| Compound | Method | Shortest Cu-C bond length to the leaving ligand in the reactant [angstrom] | Longest Cu-C(leaving ligand) distance in the reactant geometry [angstrom] | Total Wiberg-Mayer bond index to the leaving ligand | Bader fragment charge of the leaving ligand before dissociation [e] | Vertical electronic dissociation energy (unrelaxed fragments) [kJ mol⁻¹] |
|---|---|---|---|---|---|---|
| gas-phase reaction Cu(C5Me5) → Cu + C5Me5 | PBE0-D3(BJ) | 2.146 | 2.150 | 0.63 | -0.51 | 198 |
| gas-phase reaction Cu(iPrCp) → Cu + iPrCp | PBE0-D3(BJ) | 2.148 | 2.166 | 0.66 | -0.54 | 226 |
| the gas-phase reaction Cu(allyl)2 → Cu(allyl) + allyl | PBE0-D3(BJ) | 2.025 | 2.361 | 0.70 | -0.30 | 232 |